Simulation summary

## InGaZnO₄ (amorphous, quench rate = 270 K/ps), O atom (neighbours Ga at 1.86 Å (which has 4 O), In at 2.15 Å (6 O), In at 2.35 Å (6 O), In at 2.45 Å (6 O)), pristine, quenched model 1
LAK ΔSCF on r²SCAN geometries results
remark: not checked against measurements; a learned potential made the glass
ΔEB(O 1s) with respect to the pristine-film O average: 0.09 eV

## dissociative (e,2e) reaction of gas-phase CoBr₂ leading to neutral CoBr and the Br⁺ ion
CCSD(T)//ωB97X-D3(BJ) results
remark: not checked against measurements
thermochemical threshold Eth(0 K): 15.37 eV